Calculated properties

rev-vdW-DF2 run on Cu(vtms) adsorbed on Al/Cu-terminated η2-CuAl(001) (axes b < c < a), vtms: vinyltrimethylsilane, SiC5H12 finished: d_min(Cu–Al), adsorbate Cu to surface Al = 2.40 Å, shortest copper-copper bond from adsorbate to surface = 2.49 Å, d_min(C–Al), adsorbate C to surface Al = 2.19 Å, longest Cu–C bond in the adsorbed species = 2.21 Å, internal C-C bond length of the adsorbate = 1.53 Å, longest C–Si bond in the adsorbed species = 1.89 Å